Calculated properties

Formula & Symmetry & Case & Functional & Remark & Result \\
\hline
TaIrO$_4$ & I4$_1$md, tetragonal & - & r2SCAN & - & net magnetic moment 0.00 μB/atom \\
Ti$_2$C & Fd$\bar{3}$m, cubic & (100) surface plane & r2SCAN & - & surface energy 2.06 J/m2 \\
K2SnS3 & Pnma & - & r²SCAN+rVV10 & - & volume 28.1 Å³/atom \\
ZrFe$_2$Ag$_2$O$_5$ & P1, triclinic & - & r²SCAN+U & the magnetic order is undecided & largest atomic moment 3.44 μB; magnetisation 0.34 T; lead of parallel spins over the best other order -38 meV per magnetic atom \\